Calculated properties

Within DFT-LDA, Si2GeSn (space group P-4m2, No. 115) (+1.5% equibiaxial strain in (001)) (remark: doubtful: the gap is so narrow that the bands may be crossed or inverted) is found to have a computed lowest direct bandgap of 0.052 eV.

Within DFT (PBE), MgSnO2 (space group R-3m) (on the lattice of MgZnO2) is found to have an average DOS within approximately ±0.2 eV of the Fermi level of 0.085 states/eV per atom.

Within DFT (PBEsol), PbSi2CGe2 (space group Imm2, No. 44) is found to have an average DOS within approximately ±0.2 eV of the Fermi level of 0.384 states/eV per atom.

27R-carborundum (uniaxial [1-100] strain of +3.6%, laterally clamped) was studied in Tersoff (force field), where its strain energy equals 20.34 meV atom⁻¹ and its uniaxial tensile stress (negative in compression) equals 17.50 GPa.

InGaSe2 (space group P-3m1, No. 164) (-2.4% equibiaxial strain in (0001)) was studied in PBE+D3(BJ), where its strain along the (0001) plane normal equals 1.319 %.

Li2AlGa2As (space group P3m1) (+1.5% biaxial strain in the (10-10) plane) was studied in DFT (PBEsol), where its average DOS within approximately ±0.2 eV of the Fermi level equals 0.208 states/eV per atom, its strain energy equals 2.261 meV atom⁻¹ and its avg. in-plane stress (+ = tension) equals 1.315 GPa.

Within DFT (PBE), Ga2B2N3As (space group Pmm2, No. 25) is found to have an average volume per atom of 12.5 Å3/atom.

Within PBE+U, Li2Gd2SiGe (space group Pmmn, No. 59) is found to have a net spin moment of 0.00 μB per atom.